First-principles data

Within GFN1-xTB (tight binding), ordered InP0.5As0.5 (space group No. 115) (+4.5% shear strain between [001] and [100]) (remark: without LO-TO splitting) is found to have a highest Γ-point phonon frequency of 331 cm⁻¹.